Computed values

Crystal; Case; Method; Remark; +2/+1 CTL referenced to the 4H-SiC VBM [eV]
O vacancy near where SiO2 meets the (1-100) face of 4H-SiC; 4.4 Å into the amorphous SiO2 from interface 1, at a site bonded to 2 Si; r2SCAN; "one site in one model; a metastable level in HSE06; the same calculation in HSE06 missed its lab check"; 0.66